DFT results

hybrid DFT (HSE06) predicts that MnBeTe2 (manganese beryllium telluride) (Cm, monoclinic) (remark: not the ground state) has a volume of 27.1 Å³/atom.
AM05 gives Co substituting for Cu in HfTiAuCu (P4mm) (25% Co) a density of states within about 0.4 eV of the Fermi level of 0.732 states/eV per atom.
DFT-PBEsol gives VWGeSi3 (110) (P4mm, tetragonal) (6.8 Å film) a density of states within about 0.2 eV of the Fermi level of 0.889 states/eV per atom.
r2SCAN+rVV10 gives intermetallic TiCo7Al8 (I4/mmm, tetragonal) (close pair) (remark: doubtful: the reference from which the result counts may be unsound) an interaction energy of the pair (negative for attraction) of 0.296 eV.